First-principles data

Formula & Case & Theory & Remark & Coverage-induced change in adsorption energy from the clean surface (positive if weaker) [eV] \\
\hline
atomic Si adsorbed on Ru(0001) precovered with 12.6 Si per nm² & 1.59 nm² cell & optB88-vdW//rev-vdW-DF2 & the same calculation in rev-vdW-DF2 missed its lab check on clean surfaces; the layer has a lower arrangement that the search missed; the search may have missed a lower arrangement of the layer; the clean surface's cell may differ in width & 0.46 \\